{"formula": "WRh3", "sg": "P63/mmc", "case": "Sn substituting for W, 1 in 6", "xc": "DFT-LDA", "electronic DOS in a window of about ±0.4 eV centered on the Fermi energy [states/eV per atom]": 0.715}